Simulation summary

We ran r2SCAN+rVV10 on W0.75Mo0.25Se2/PtSTe bilayer and found that its binding energy is 15.96 meV/Å², its spacing is 3.694 Å and its interface dipole is 0.064 eV.